Simulation summary

Calculations on the neutral point defect Ca_i in ZnCu3Ca2Ge4 in #115 (30-site supercell) with HSE06 yield an electronic density of states near the Fermi level (within about 0.4 eV) of 0.249 states/eV per atom.
Calculations on the neutral point defect Ge_Pd (4-fold site) in GaPd2CaGe in #129 (30-site supercell) with BEEF-vdW yield an electronic density of states near the Fermi level (within about 0.4 eV) of 0.486 states/eV per atom.
Calculations on the point defect Mn_Fe in FeNi3 in #194 (1 of 6 replaced) with r2SCAN yield an electronic density of states near the Fermi level (within about 0.4 eV) of 0.606 states/eV per atom, a near-EF spin polarization of -55.35 %, a total spin moment ms of the cell of 32.08 μB and a highest spin magnetic moment among all atomic sites of 3.642 μB.
With r2SCAN+SOC, we obtain for the point defect Cd_Ca in BiCaBa2O6 in #148 (1 of 4 replaced) an electronic density of states near the Fermi level (within about 0.4 eV) of 0.823 states/eV per atom.
Calculations on the point defect W_Pd in PdTa in #129 (with 6.25% tungsten) with LDA yield an electronic density of states near the Fermi level (within about 0.4 eV) of 0.625 states/eV per atom.
With WC, we obtain for the neutral point defect N_i in RuNb2 in #139 (27-site supercell) an electronic density of states near the Fermi level (within about 0.4 eV) of 0.846 states/eV per atom.
Calculations on Al5Ni2Co2Ir in #99 with PBEsol yield an electronic density of states near the Fermi level (within about 0.4 eV) of 0.435 states/eV per atom, a near-EF spin polarization of 8.49 % and a highest spin magnetic moment among all atomic sites of 0.539 μB.
With r2SCAN, we obtain for V5CsSe8 in #12 an electronic density of states near the Fermi level (within about 0.4 eV) of 0.443 states/eV per atom, a near-EF spin polarization of 98.45 % and a highest spin magnetic moment among all atomic sites of 2.043 μB.
Calculations on Zn substituting for Al in Zr3AlC2 MAX phase in P63/mmc (1 in 6) with PBEsol yield an electronic density of states near the Fermi level (within about 0.4 eV) of 0.382 states/eV per atom.
Calculations on Ru substituting for Rh in Heusler Rh2CuSn in Fm-3m (1 in 16) with r2SCAN yield an electronic density of states near the Fermi level (within about 0.4 eV) of 0.523 states/eV per atom.
With HSE06, we obtain for Pb substituting for Ga (site 1 of 3) in La2Pt3InGa4 in C222 (1 in 12) an electronic density of states near the Fermi level (within about 0.4 eV) of 0.422 states/eV per atom.
With r2SCAN, we obtain for AlInZr2 in #139 an electronic density of states near the Fermi level (within about 0.4 eV) of 0.619 states/eV per atom.
With r2SCAN, we obtain for the point defect Tl_Al (site 3 of 5) in Al7GaLa2 in #115 (with 2.86% thallium) an electronic density of states near the Fermi level (within about 0.4 eV) of 0.461 states/eV per atom.
With HSE06, we obtain for Zn substituting for Cu in ZrRhCuSi2 in I-4m2 (1 in 5) an electronic density of states near the Fermi level (within about 0.4 eV) of 0.298 states/eV per atom.
Calculations on the neutral point defect H_i in AuCo4Nb in #216 (24-site supercell) with r2SCAN+rVV10 yield an electronic density of states near the Fermi level (within about 0.4 eV) of 0.887 states/eV per atom, a near-EF spin polarization of -47.41 %, a total spin moment ms of the cell of 23.42 μB and a highest spin magnetic moment among all atomic sites of 1.836 μB.
Calculations on the point defect Au_Pd in InPd2Pt in #123 (with 6.25% gold) with r2SCAN yield an electronic density of states near the Fermi level (within about 0.4 eV) of 0.687 states/eV per atom.